First-principles data

| compound | space group | system | theory | remark | result |
|---|---|---|---|---|---|
| Cd6Te5Se | I222 | - | bond-order (force field) | doubtful: it relaxed to a cell whose proportions differ from the given one's by over 8% | Voigt–Reuss–Hill shear modulus 17.17 GPa; isotropic Young's modulus in the Voigt–Reuss–Hill (VRH) scheme 45.60 GPa; highest phonon frequency at q = 0 for the cell used in the calculation 253.1 cm^-1; alloy formation enthalpy from the P3121 parent compounds CdTe and CdSe -14.97 meV per atom; polycrystalline Poisson's ratio ν (Hill average) 0.328; longitudinal sound speed in the polycrystalline material 3.155 km s⁻¹ |
| IrMn3Si | P213 | (110) facet, thickness t = 8.8 Å | DFT-PBEsol | doubtful | magnetic moment per atom 1.04 μB/atom |
| CaBaC2O6 | P21/m | P_O (site 4 of 4), substitution level 1/24 | TASK | - | total magnetic moment per cell 1.018 μ_B; maximum atom-resolved spin moment 0.395 μ_B |
| PtNi2Al3 | P4/mmm | Pb substituting for Al (14-fold site), 1 in 12 | PET-MAD-S 1.6 (machine-learned potential) | - | substitution energy 2.93 eV |
| Pd3V13 | Amm2 | neutral Va_V (site 1 of 7), 32-atom simulation cell, V-rich chemical potentials | DFT-HSE06 | doubtful: it includes the strain energy of another functional's geometry | E_form 3.02 eV |
| NiPtF2 | R-3m | (11-20) facet, thickness t = 7.0 Å | DFT-HSE06 | doubtful | EA 4.14 eV |
| Sc2N | I41/amd | (001) surface, 7.1 Å film | DFT-r2SCAN | - | average nearest-neighbor distance ⟨d_NN⟩ 2.206 Å; separation of the film's two opposite outermost atomic planes 5.052 Å; smallest interatomic separation 2.193 Å |
| Ta2Si3C5 | Cm | - | DFT-PBEsol | - | E_f 0.07 eV/atom |